First-principles data

W self-diffusion along the Σ13 (510)[001] symmetric tilt grain boundary in bcc W was studied in DFT-r2SCAN (remark: this method missed its lab check; a lower path may exist), where its migration barrier of the W vacancy (along [001]) equals 1.31 eV, its migration barrier of the W vacancy (along [1-50]) equals 3.47 eV and its migration barrier of the W self-interstitial (along [001]) equals 0.97 eV.